formula  case  method  remark  quadrupole coupling C_Q of ⁷¹Ga [MHz]
low-density amorphous structure of InGaZnO$_{4}$ at 5.53 grams per cubic centimetre  Ga atom (bonded to 5 O; 3.34 Å from the defect) at an O vacancy holding two H (charge 0; as two H on metals; the missing O was bonded to 1 In and 2 Ga; nearest metals Ga at 1.6 Å, In at 2.2 Å, Ga at 2.5 Å, Zn at 2.9 Å and Ga at 3.6 Å)  LAK on r2SCAN geometries  such values missed their lab check; a learned potential made the glass  20.2